ZrWN in P4/nmm, neutral V$_{\mathrm{N}}$ defect, 24-atom host supercell, chemical potentials taken from the elemental phases by SevenNet-l3i5 (machine-learned potential) => defect formation energy 1.39 eV
ordered Ge$_{0.25}$Si$_{0.75}$ in P$\bar{4}$m2, neutral V$_{\mathrm{Si}}$ defect (site 5 of 5), Si-rich case, periodic cell with 48 atoms by LDA (remark: doubtful: it includes the strain energy of another functional's geometry) => defect formation energy 2.72 eV
B6P3AsSb2 in Cm, neutral As-on-B antisite (next to 1 P), 36-atom cell, from the pure elements by r²SCAN+SOC => defect formation energy 3.68 eV
Chevrel-phase YMo$_6$Se$_8$, neutral Y$_{\mathrm{i}}$ defect, 30-atom host supercell, chemical potentials taken from the elemental phases by r2SCAN => defect formation energy -0.90 eV
WMoCrC$_3$ in P3m1, neutral V$_{\mathrm{Mo}}$ defect, 24-atom host supercell, chemical potentials taken from the elemental phases by BEEF-vdW (remark: doubtful: it includes the strain energy of another functional's geometry) => defect formation energy 5.48 eV
Ti$_6$Rh$_7$Al$_{16}$ in Fm$\bar{3}$m, neutral V$_{\mathrm{Ti}}$ defect, 29-atom host supercell, chemical potentials taken from the elemental phases by PET-OMat-S (machine-learned potential) => defect formation energy 2.14 eV
Ti2NAs in P63/mmc, neutral As vacancy, 32-atom cell, from the pure elements by r²SCAN+SOC (remark: doubtful: it includes the strain energy of another functional's geometry) => defect formation energy 2.49 eV
AgIn$_4$AlSe$_8$ in P$\bar{4}$2m, neutral H$_{\mathrm{i}}$ defect, 28-atom host supercell, chemical potentials taken from the elemental phases by LDA (remark: doubtful: it includes the strain energy of another functional's geometry) => defect formation energy 0.56 eV